wurtzite AlN (P63mc), Sc on Al's site next to interstitial H, charge 0, spin 1/2, about Cs symmetry, nucleus: Sc with 1 H at 2.03 Å and 4 N at 2.05 to 2.11 Å, part of the defect, 2.03 Å from the atom with the most spin / r²SCAN on HSE06 geometries (remark: not checked against measurements; this charge is never the stable one) / C_Q(⁴⁵Sc) -16.2 MHz